First-principles data

| crystal | space group | case | functional | remark | substitution energy [eV] |
|---|---|---|---|---|---|
| Sr8AuP5 | I-4 | Se substituting for P (site 2 of 2), 1 in 10 | r2SCAN meta-GGA | - | -1.32 |
| SrLu2O4 | Cmcm | Ca substituting for Sr, 1 in 4 | MACE-MPA-0 (machine-learned potential) | - | -0.13 |
| 1T-PtS2 | P-3m1 | Ta substituting for Pt, 1 in 9 | DFT-LDA | doubtful: it includes the strain energy of another functional's geometry | -0.82 |
| Hf3Si2 | #127 | arsenic-for-silicon substitution (AsSi), on 1 of 12 sublattice sites | SevenNet-0 (machine-learned potential) | - | -0.28 |
| Ca3La3Sn4 | #38 | yttrium-for-lanthanum substitution (YLa) (site 1 of 2), on 1 of 9 sublattice sites | r2SCAN meta-GGA | - | 0.31 |
| FeCo2Ge2 | #51 | gold-for-cobalt substitution (AuCo) (11-fold site), on 1 of 12 sublattice sites | MACE-MPA-0 (machine-learned potential) | - | 1.61 |
| Y2WO6 (yttrium oxytungstate) | #136 | niobium-for-tungsten substitution (NbW), on 1 of 4 sublattice sites | GGA-PBEsol | doubtful | 0.21 |
| thortveitite-type scandium pyrogermanate | - | titanium-for-germanium substitution (TiGe), on 1 of 6 sublattice sites | MACE-MPA-0 (machine-learned potential) | - | -4.19 |